Computed values

| formula | space group | functional | remark | result |
|---|---|---|---|---|
| LaRh2ZnSi | P4/nmm, No. 129 | DFT (r2SCAN) | - | CIELAB lightness L* 77; a* value 1; yellowness (b*) 1; chroma in the CIE L*a*b* colour space 2 |
| Ba2H3At | P-3m1, No. 164 | DFT (r2SCAN) | - | calculated electronic band gap 2.75 eV |
| EuPd2Sb2 | P4/nmm, No. 129 | DFT (r2SCAN) | - | Sb 5s-band center vs. E_F (occupied states) -9.73 eV; 5p-projected electron count per Sb site in the occupied bands 3.4; Sb 5p-band center vs. E_F (occupied states) -3.46 eV |
| NaCuIn2S4 | I-4, No. 82 | DFT (r2SCAN) | - | cell volume per atom 23.7 A^3/atom |
| C16H16N2O4Se | C2/c, No. 15 | r2SCAN+rVV10 | - | electric field gradient (EFG) V_zz at nitrogen nuclei -7.29 ×10²¹ V/m²; N-site field-gradient asymmetry parameter 0.15; N NQCC (absolute value) 3.61 MHz; highest pure quadrupole resonance frequency of nitrogen 2.84 MHz; electric field gradient (EFG) V_zz at selenium nuclei -62.4 ×10²¹ V/m²; Se-site field-gradient asymmetry parameter 0.44 |
| BaMnRuO6 | P312, No. 149 | r2SCAN+U | - | μ_Mn 2.52 Bohr magnetons; μ_Ru -0.96 Bohr magnetons |
| SrYCuSe2S | Cmcm, No. 63 | DFT (r2SCAN) | - | electron m* (∥ a) 0.36 m0; effective electron mass in the b direction 0.72 m0; electron effective mass along [001] 0.93 m0 |
| PdAl2 | I4/mmm, No. 139 | DFT (r2SCAN) | - | imaginary dielectric function ε_2 (interband only) at 3 eV 18; imaginary dielectric function ε_2 (interband only) at 5 eV 8.0 |
| AgCu4F7 | Imm2, No. 44 | DFT (r2SCAN) | - | electron m* (∥ a) 5.0 m0; effective electron mass in the b direction 10 m0; electron effective mass along [001] 23 m0 |
| La3N2Br3 | Cmcm, No. 63 | r2SCAN+rVV10 | - | cell volume per atom 24.5 A^3/atom |
| HfVSb | I4/mmm, No. 139 | DFT (r2SCAN) | - | reflectivity (450 nm) 47 %; reflectivity (550 nm) 49 %; reflectivity (633 nm) 49 %; reflectivity (650 nm) 49 % |
| Y6AlBi2 | P-62m, No. 189 | r2SCAN+rVV10 | - | net spin magnetic moment including spin–orbit interaction 5.96 μB per formula unit |
| Ni3Rh2B2 | C2/m, No. 12 | DFT (r2SCAN) | - | reflectivity (450 nm) 51 %; reflectivity (550 nm) 58 %; reflectivity (633 nm) 62 %; reflectivity (650 nm) 62 % |
| Cu2ZrTeSe2 | C2/m, No. 12 | r2SCAN shifted to the HSE06 gap | - | long-wavelength limit of the optical refractive index n_∞ 3.48; clamped-ion dielectric permittivity ε(∞) 12.1; refractive index n (λ = 589 nm) 3.73; birefringence Δn at long wavelengths 0.386; birefringence (λ = 589 nm) 0.553; lowest photon energy with direct absorption coefficient α_dir ≥ 1 μm⁻¹ 0.85 eV |
| CsRuTeO6 | Imma, No. 74 | DFT (r2SCAN) | - | minimum Ru–O interatomic distance 1.88 angstrom; minimum Te–O interatomic distance 1.91 angstrom; minimum Cs–O interatomic distance 3.10 angstrom |
| HoNi2P2 | I4/mmm, No. 139 | DFT (r2SCAN) | 4f levels left out | calculated electronic band gap 0.00 eV |